Relaxed structures from a DFT study of Mg on Al's site at the As core of the 30° Shockley partial in AlAs (F-43m)

They can include metastable forms and reference structures, such as a clean host or a free molecule. Learned potentials proposed many of the starting structures, and made any amorphous part.

The defect in the dipole's cell (Al287As288Mg, charge -3), relaxed in r2SCAN:
576
Lattice="21.4726 -19.6914 0.9582 20.3661 19.6914 -0.876 0 0 16.0645" pbc="T T T"
As 12.509 9.408 -0.389
Al 14.843 10.22 -0.262
Al 28.775 10.246 -0.3
As 17.208 6.125 -0.221
As 24.188 6.134 -0.177
Al 19.529 6.941 -0.181
Al 26.499 6.952 -0.227
As 19.511 9.403 -0.188
As 26.469 9.404 -0.225
Al 21.832 10.223 -0.177
As 14.872 12.687 -0.23
Al 24.155 13.506 -0.158
As 21.836 12.681 -0.135
Al 17.204 13.503 -0.15
As 17.262 15.964 -0.056
As 24.177 15.96 -0.071
Al 19.594 16.801 -0.027
Al 26.905 -2.861 0.216
Al 13.028 -2.908 0.281
As 31.691 -3.596 0.367
Al 10.755 -6.3 0.482
Al 31.671 -6.083 0.467
As 10.789 -3.905 0.508
As 8.406 -7.012 0.615
Al 6.122 -2.883 0.753
Al 34.046 -2.82 0.828
As 6.123 -0.427 1.001
Al 3.895 0.434 1.02
As 41.225 -0.426 1.082
Al 38.944 0.411 1.139
As 34.211 -0.375 1.231
As 4.224 2.885 1.225
Al 6.611 3.643 1.298
As 6.655 6.123 1.382
Al 34.543 3.751 1.487
As 34.586 6.198 1.529
Al 9.002 6.922 1.536
As 11.427 2.777 1.616
As 32.234 3.024 1.639
Al 11.344 10.257 1.596
Al 13.742 3.642 1.741
As 13.698 6.118 1.685
Al 29.955 7.011 1.664
As 29.942 9.45 1.688
Al 27.721 3.686 1.828
As 20.708 6.132 1.834
As 27.663 6.144 1.775
Al 16.025 6.937 1.773
Al 23.023 6.95 1.83
As 16.018 9.404 1.758
As 22.995 9.406 1.826
Al 18.344 10.22 1.818
Al 25.311 10.226 1.791
As 25.306 12.677 1.831
As 9.578 -0.65 1.864
As 30.082 -0.427 1.916
As 18.457 2.858 1.864
As 25.419 2.86 1.889
Al 20.767 3.673 1.887
As 18.36 12.682 1.86
Al 20.685 13.506 1.882
As 16.343 -0.425 2.03
As 23.26 -0.421 2.033
Al 11.812 0.331 1.958
Al 18.621 0.402 2.017
Al 25.561 0.404 2
As 20.726 15.964 1.972
Al 23.047 16.804 1.956
As 18.744 -16.818 2.216
Al 21.062 -15.986 2.18
Al 21.14 -6.149 2.246
As 21.085 -3.693 2.174
Al 16.447 -2.878 2.188
Al 23.397 -2.876 2.175
As 21.139 -13.524 2.251
Al 16.529 -12.69 2.315
Al 23.466 -12.706 2.259
As 16.534 -10.237 2.34
As 23.491 -10.244 2.281
Al 18.847 -9.421 2.288
Al 25.822 -9.435 2.326
As 18.827 -6.966 2.268
As 25.813 -6.971 2.291
Al 14.199 -6.183 2.343
As 14.171 -3.743 2.286
As 28.098 -3.688 2.264
Al 30.42 -2.829 2.303
Al 32.213 0.672 2.305
Al 28.141 -6.148 2.359
As 30.492 -10.281 2.457
Al 11.909 -9.477 2.465
As 11.909 -7.052 2.486
As 32.838 -6.949 2.507
Al 9.597 -3.037 2.462
Al 7.253 -6.189 2.64
Al 35.181 -6.163 2.726
As 7.261 -3.75 2.717
As 35.236 -3.7 2.819
Al 37.59 -2.889 2.921
Al 7.531 0.327 2.938
As 2.753 -0.424 2.996
Al 0.493 0.422 3.045
As 37.806 -0.434 3.135
Al 35.509 0.37 3.229
As 7.823 2.787 3.297
As 35.658 2.852 3.454
Al 10.204 3.558 3.578
As 10.18 6.061 3.565
Al 33.432 7.013 3.559
As 12.511 9.41 3.627
Al 31.143 3.833 3.68
As 31.103 6.264 3.672
Al 12.506 6.925 3.671
Al 28.783 10.257 3.711
As 14.953 2.85 3.794
As 28.888 2.865 3.826
As 17.214 6.132 3.796
As 24.191 6.137 3.838
Al 19.535 6.946 3.836
Al 26.502 6.965 3.786
As 19.517 9.407 3.828
As 26.474 9.418 3.789
Al 14.845 10.226 3.755
Al 21.838 10.228 3.839
As 14.868 12.695 3.789
As 21.944 2.858 3.908
Al 17.269 3.669 3.856
Al 24.25 3.679 3.889
As 21.846 12.686 3.878
Al 17.203 13.507 3.871
Al 24.166 13.515 3.853
As 24.203 15.97 3.93
As 19.785 -0.418 4.043
As 26.696 -0.418 4.038
Al 15.149 0.391 4.007
Al 22.082 0.401 4.026
Al 28.996 0.387 3.961
As 17.258 15.968 3.972
Al 19.593 16.803 3.998
As 12.874 -0.442 4.061
As 22.204 -16.809 4.181
Al 17.594 -15.997 4.24
Al 24.546 -15.983 4.193
As 17.607 -3.694 4.209
As 24.58 -3.697 4.204
Al 19.908 -2.873 4.171
Al 26.899 -2.866 4.239
As 17.669 -13.534 4.306
As 24.623 -13.52 4.269
Al 19.985 -12.709 4.268
Al 26.969 -12.728 4.335
As 26.997 -10.253 4.345
As 20.005 -10.248 4.291
Al 22.325 -9.429 4.286
As 22.312 -6.97 4.261
Al 24.634 -6.154 4.284
Al 17.659 -6.147 4.277
Al 12.986 -2.894 4.264
Al 15.375 -9.423 4.362
Al 29.332 -9.431 4.442
As 15.355 -6.976 4.354
As 29.344 -6.949 4.391
As 31.703 -3.59 4.379
As 13.065 -10.237 4.473
Al 10.739 -6.207 4.483
Al 31.674 -6.082 4.481
As 10.723 -3.781 4.488
As 8.413 -6.995 4.626
Al 6.154 -2.868 4.758
Al 34.081 -2.854 4.833
As 6.228 -0.41 4.906
Al 32.278 0.671 4.894
Al 3.968 0.422 4.973
As 41.204 -0.424 5.134
Al 38.913 0.408 5.188
As 4.247 2.878 5.226
As 34.41 -0.446 5.27
Al 6.633 3.632 5.298
As 6.663 6.116 5.383
Al 34.564 3.757 5.485
As 34.595 6.202 5.541
Al 9.01 6.914 5.544
Al 11.345 10.257 5.612
As 11.431 2.805 5.658
As 32.276 3.001 5.659
As 13.703 6.128 5.706
Al 29.952 7.036 5.697
As 29.94 9.477 5.714
As 9.456 -0.556 5.769
Al 13.745 3.655 5.775
Al 27.714 3.697 5.817
As 27.662 6.157 5.788
Al 16.031 6.943 5.791
Al 23.026 6.953 5.846
As 16.024 9.41 5.773
As 23 9.41 5.843
Al 18.351 10.225 5.833
Al 25.316 10.235 5.808
As 25.312 12.687 5.847
As 18.459 2.86 5.888
As 25.414 2.865 5.901
Al 20.772 3.674 5.908
As 20.71 6.134 5.852
As 18.373 12.687 5.873
Al 20.699 13.513 5.897
As 23.246 -0.423 6.047
As 30.274 -0.361 5.961
Al 11.643 0.35 6.029
Al 18.596 0.403 6.032
Al 25.535 0.408 6.024
As 20.756 15.972 5.983
Al 23.085 16.812 5.966
As 16.297 -0.415 6.054
As 18.737 -16.82 6.235
Al 21.059 -15.989 6.2
As 21.085 -3.695 6.189
Al 16.422 -2.869 6.204
Al 23.395 -2.877 6.192
As 21.139 -13.526 6.27
Al 16.536 -12.69 6.329
Al 23.466 -12.705 6.278
As 23.494 -10.242 6.298
Al 18.85 -9.422 6.304
Al 25.825 -9.428 6.338
As 18.83 -6.968 6.282
As 25.822 -6.962 6.305
Al 21.141 -6.15 6.262
As 14.126 -3.694 6.297
As 28.123 -3.665 6.276
Al 30.45 -2.793 6.315
As 16.54 -10.24 6.355
Al 14.178 -6.143 6.358
Al 28.151 -6.13 6.372
As 30.496 -10.287 6.468
Al 11.892 -9.409 6.488
As 11.871 -6.962 6.512
As 32.836 -6.949 6.523
Al 9.554 -2.85 6.472
Al 7.258 -6.17 6.652
As 7.269 -3.735 6.728
Al 35.178 -6.163 6.752
As 35.224 -3.699 6.86
Al 37.577 -2.883 6.947
Al 7.554 0.373 6.904
As 2.861 -0.416 6.998
Al 0.573 0.415 7.052
As 37.753 -0.423 7.19
Al 35.458 0.434 7.312
As 7.81 2.827 7.323
As 35.659 2.892 7.48
Al 10.192 3.581 7.609
As 10.178 6.08 7.585
Al 33.428 7.012 7.564
As 12.514 9.416 7.644
Al 31.119 3.769 7.67
As 31.112 6.218 7.675
Al 12.507 6.931 7.693
Al 28.781 10.284 7.733
As 14.949 2.856 7.82
As 28.853 2.889 7.831
As 17.214 6.135 7.815
Al 26.504 6.969 7.805
As 19.52 9.412 7.845
As 26.478 9.426 7.807
Al 14.849 10.225 7.772
As 14.878 12.691 7.802
Al 29.027 0.439 7.912
As 21.952 2.861 7.927
Al 17.267 3.671 7.879
Al 24.258 3.685 7.907
As 24.194 6.143 7.855
Al 19.536 6.95 7.854
Al 21.842 10.234 7.855
As 21.855 12.694 7.897
Al 17.212 13.507 7.883
Al 24.177 13.525 7.873
As 19.794 -0.419 8.04
As 26.728 -0.409 8.026
Al 15.093 0.397 8.045
Al 22.086 0.403 8.038
As 17.275 15.967 7.977
As 24.223 15.982 7.955
Al 19.612 16.802 8.006
As 12.792 -0.418 8.089
As 22.223 -16.812 8.19
Al 24.564 -15.992 8.198
As 17.6 -3.696 8.212
As 24.588 -3.691 8.217
Al 19.903 -2.874 8.181
Al 26.908 -2.859 8.248
Al 17.604 -15.99 8.263
As 17.673 -13.528 8.325
As 24.63 -13.526 8.28
Al 19.989 -12.706 8.287
Al 26.973 -12.725 8.337
As 20.01 -10.245 8.308
Al 22.329 -9.426 8.303
As 15.35 -6.977 8.349
As 22.316 -6.967 8.276
Al 24.638 -6.151 8.299
Al 17.656 -6.149 8.285
Al 12.947 -2.863 8.303
As 26.997 -10.25 8.353
Al 15.371 -9.423 8.367
Al 29.331 -9.425 8.448
As 29.341 -6.946 8.403
As 31.691 -3.596 8.398
As 13.056 -10.23 8.471
Al 10.701 -6.093 8.525
Al 31.671 -6.083 8.498
As 10.641 -3.637 8.545
As 8.406 -6.966 8.649
Al 6.186 -2.871 8.78
Al 34.045 -2.82 8.861
As 6.372 -0.414 8.932
Al 4.076 0.415 9.002
As 41.253 -0.426 9.124
Al 38.965 0.41 9.178
As 4.254 2.88 9.242
As 34.205 -0.376 9.266
Al 6.618 3.677 9.312
As 6.659 6.151 9.395
Al 34.543 3.752 9.514
As 34.587 6.199 9.55
Al 9.003 6.951 9.552
Al 11.348 10.267 9.628
As 11.402 2.797 9.68
As 32.234 3.025 9.669
As 13.698 6.121 9.726
Al 29.957 7.028 9.694
As 29.941 9.47 9.717
Al 13.727 3.643 9.8
As 27.666 6.153 9.805
Al 16.026 6.941 9.811
As 16.022 9.409 9.791
Al 25.318 10.241 9.826
As 30.079 -0.427 9.948
As 18.463 2.862 9.904
As 25.422 2.864 9.92
Al 20.772 3.678 9.922
Al 27.723 3.693 9.859
As 20.713 6.138 9.868
Al 23.027 6.957 9.863
As 23.002 9.415 9.859
Al 18.35 10.226 9.85
As 18.371 12.689 9.891
As 25.318 12.695 9.869
Al 20.698 13.514 9.913
As 16.347 -0.42 10.027
Al 18.624 0.404 10.025
Al 25.562 0.407 10.029
As 20.754 15.974 10.002
Al 23.084 16.815 9.984
As 23.262 -0.42 10.057
Al 11.645 0.342 10.141
As 18.754 -16.819 10.248
Al 21.074 -15.99 10.211
As 21.086 -3.692 10.199
Al 16.419 -2.873 10.208
Al 23.398 -2.875 10.204
As 21.146 -13.528 10.284
Al 16.53 -12.689 10.344
Al 23.473 -12.709 10.291
As 23.495 -10.246 10.313
Al 18.849 -9.421 10.317
As 18.829 -6.966 10.293
As 25.815 -6.972 10.322
Al 21.141 -6.148 10.275
As 14.131 -3.722 10.29
As 28.099 -3.688 10.296
Al 30.42 -2.83 10.334
Al 32.208 0.673 10.336
As 16.537 -10.238 10.365
Al 25.825 -9.436 10.353
Al 14.183 -6.158 10.359
Al 28.142 -6.148 10.39
As 30.494 -10.259 10.479
Al 11.888 -9.402 10.486
As 11.866 -6.953 10.505
As 32.841 -6.942 10.538
Al 7.264 -6.157 10.684
Al 9.581 -2.827 10.676
Al 35.185 -6.159 10.758
As 7.284 -3.718 10.77
As 35.24 -3.697 10.85
Al 37.595 -2.888 10.95
As 2.876 -0.411 10.997
Al 7.523 0.412 10.999
Al 0.579 0.414 11.06
As 37.807 -0.433 11.161
As 9.692 -0.499 11.295
Al 35.51 0.372 11.257
As 7.778 2.873 11.329
As 35.661 2.853 11.481
Al 10.167 3.633 11.617
As 10.164 6.12 11.582
Al 33.431 7.014 11.571
Al 31.142 3.833 11.709
As 31.102 6.265 11.698
Al 12.502 6.937 11.709
As 12.514 9.421 11.66
Al 28.785 10.262 11.747
As 14.954 2.843 11.834
As 17.215 6.136 11.831
Al 26.503 6.967 11.818
As 26.476 9.42 11.822
Al 14.847 10.232 11.788
As 14.872 12.701 11.82
As 21.948 2.858 11.94
As 28.887 2.864 11.855
Al 17.261 3.672 11.893
Al 24.252 3.681 11.921
As 24.193 6.139 11.869
Al 19.535 6.949 11.869
As 19.518 9.409 11.86
Al 21.838 10.231 11.871
As 21.848 12.689 11.913
Al 17.207 13.511 11.901
Al 24.167 13.518 11.891
As 12.993 -0.458 12.046
Al 15.207 0.379 12.038
Al 22.086 0.401 12.049
Al 28.993 0.386 11.992
As 17.263 15.972 12
As 24.204 15.976 11.977
Al 19.6 16.805 12.021
As 19.791 -0.417 12.056
As 26.692 -0.419 12.069
As 22.224 -16.813 12.209
Al 24.565 -15.994 12.216
As 17.604 -3.695 12.219
As 24.579 -3.698 12.235
Al 19.905 -2.872 12.192
Al 17.599 -15.997 12.269
As 17.671 -13.533 12.336
As 24.633 -13.527 12.297
Al 19.988 -12.709 12.298
As 20.006 -10.247 12.322
Al 22.327 -9.429 12.317
As 22.312 -6.969 12.291
Al 24.635 -6.156 12.316
Al 17.658 -6.146 12.297
Al 12.999 -2.865 12.309
Al 26.898 -2.867 12.271
Al 26.974 -12.719 12.361
As 26.999 -10.246 12.375
Al 15.375 -9.421 12.38
As 15.354 -6.976 12.36
As 29.345 -6.945 12.423
As 31.704 -3.587 12.41
As 13.064 -10.236 12.464
Al 29.334 -9.426 12.473
Al 31.675 -6.079 12.513
Al 10.737 -6.171 12.568
As 10.716 -3.741 12.635
As 8.416 -6.989 12.667
Al 6.16 -2.873 12.802
Al 34.082 -2.851 12.863
Al 32.274 0.672 12.924
As 6.286 -0.411 12.977
Al 4.013 0.418 13.044
As 41.225 -0.42 13.13
Al 38.927 0.409 13.202
As 34.408 -0.443 13.298
As 4.238 2.88 13.269
Al 6.604 3.673 13.337
As 6.657 6.146 13.423
Al 34.564 3.757 13.509
As 11.356 2.837 13.631
As 34.593 6.202 13.558
Al 9.007 6.931 13.582
Al 11.345 10.263 13.645
As 32.275 3.002 13.688
As 13.695 6.111 13.735
Al 29.95 7.023 13.727
As 29.941 9.46 13.742
Al 13.682 3.624 13.79
Al 27.713 3.691 13.848
As 27.659 6.149 13.818
Al 16.018 6.937 13.823
As 16.019 9.405 13.805
Al 25.307 10.218 13.842
Mg 11.424 0.253 13.947
As 18.463 2.858 13.917
As 25.413 2.861 13.933
Al 20.771 3.673 13.939
As 20.708 6.131 13.883
Al 23.023 6.947 13.878
As 22.992 9.402 13.875
Al 18.346 10.221 13.865
As 18.366 12.683 13.905
As 25.294 12.666 13.885
Al 20.69 13.509 13.928
As 30.271 -0.362 13.992
As 20.738 15.968 14.016
Al 23.061 16.809 14.002
As 16.365 -0.427 14.077
As 23.239 -0.425 14.079
Al 18.636 0.401 14.061
Al 25.53 0.404 14.056
Al 21.066 -15.99 14.226
As 21.08 -3.694 14.216
Al 16.443 -2.879 14.228
Al 23.391 -2.878 14.222
As 18.742 -16.818 14.264
As 21.142 -13.527 14.299
Al 23.471 -12.708 14.306
As 23.495 -10.243 14.329
Al 18.848 -9.419 14.332
As 18.825 -6.965 14.309
As 25.822 -6.964 14.339
Al 21.138 -6.149 14.291
As 14.162 -3.726 14.313
As 28.122 -3.666 14.309
Al 30.45 -2.793 14.347
Al 16.534 -12.687 14.356
As 16.537 -10.237 14.38
Al 25.827 -9.431 14.374
Al 14.2 -6.166 14.381
Al 28.151 -6.133 14.407
As 30.494 -10.274 14.505
Al 11.909 -9.471 14.499
As 11.913 -7.046 14.514
As 32.836 -6.944 14.556
Al 7.24 -6.21 14.693
Al 9.535 -2.998 14.717
Al 35.179 -6.16 14.783
As 7.224 -3.78 14.785
As 35.224 -3.697 14.89
Al 37.576 -2.88 14.974
As 2.818 -0.417 15.02
Al 0.541 0.418 15.07
Al 7.306 0.376 15.099
As 37.756 -0.42 15.205
Al 35.46 0.437 15.337
As 9.449 -0.644 15.422
As 7.761 2.824 15.352
As 35.656 2.897 15.509
Al 10.172 3.566 15.597
As 10.162 6.072 15.625
Al 33.434 6.987 15.593
Al 31.118 3.762 15.702
As 31.112 6.209 15.707
Al 12.496 6.92 15.716
As 14.938 2.825 15.829
Al 29.024 0.436 15.945
As 28.851 2.885 15.863
Al 17.25 3.658 15.899
Al 24.255 3.678 15.939
As 21.95 2.856 15.959
As 12.923 -0.509 16.054
As 19.796 -0.42 16.091
As 26.724 -0.411 16.059
Al 15.152 0.357 16.06
Al 22.086 0.4 16.079
As 22.212 -16.811 16.227
Al 24.551 -15.987 16.238
As 17.612 -3.699 16.248
As 24.584 -3.692 16.25
Al 19.91 -2.875 16.216
Al 17.602 -15.987 16.291
As 24.627 -13.522 16.315
Al 19.986 -12.704 16.315
As 20.005 -10.243 16.338
Al 22.326 -9.426 16.333
As 22.312 -6.966 16.307
Al 17.661 -6.151 16.321
Al 24.635 -6.152 16.331
As 17.669 -13.525 16.355
Al 26.972 -12.727 16.386
As 26.997 -10.253 16.395
Al 15.374 -9.432 16.401
As 15.359 -6.984 16.386
As 29.341 -6.949 16.44
As 13.068 -10.265 16.498
Al 29.332 -9.43 16.491
